DFT results

W at an interstitial site in corundum (Al2O3) (charge +1, spin 1/2, about Ci symmetry, nucleus: Al with 6 O at 1.83 to 1.98 Å, 3.68 Å from the atom with the most spin, mean of 2 alike) was studied in DD-PBE0 on HSE06 geometries (remark: the isotropic part lacks core polarization), where its isotropic ²⁷Al HFCC equals 9.83 MHz and its axial hyperfine coupling constant b of ²⁷Al with A∥ = a + 2b equals 0.84 MHz.